Computed values

| Formula | Symmetry | System | Method | Remark | Result |
|---|---|---|---|---|---|
| GaNbO4 | C2/m | (100) surface, 6.0 Å film | MACE-MPA-0+D3(BJ) (machine-learned potential) | - | surface energy per unit area 0.67 J m⁻² |
| Ge₃Si₇Sn₂ | P3m1, #156 | - | PBE | - | DOS within ~0.4 eV of EF 0.094 states/eV per atom |
| Ge₃N₈Si₃ | Pm, #6 | Bi atom occupying a Ge lattice site (site 3 of 3), 1 in 6 | WC | doubtful: the moment doesn't fit the electron count, so bands are partly filled on this k-mesh | total spin moment per cell 0.880 μ_B; max. atomic spin moment ms 0.222 μ_B |
| BiIn₅Sb₄ | Imm2, #44 | (100)-oriented surface, 9.3 Å film | PBEsol | - | surface energy per unit area 0.41 J m⁻² |
| In3GaAl2N6 | P3m1 | C substituting for N (site 4 of 6), 1 in 18 | PBE+D3(BJ) | - | computed electronic gap between occupied and empty levels 0.000 eV |
| AsBiInSb | R3m, #160 | (112̄0)-oriented surface, 6.2 Å film | PBEsol | - | surface energy per unit area 0.44 J m⁻² |
| CsICl2 | R-3m | (11-20) surface, 6.0 Å film | LDA | - | mean nearest-neighbour distance 2.760 Å; extent of the slab's atomic coordinates along the surface normal 3.395 Å; shortest interatomic distance 2.546 Å |
| Bi₂Sb₂SeTe₅ | Pm, #6 | - | HSE06@PBE | - | computed VBM–CBM gap 0.44 eV |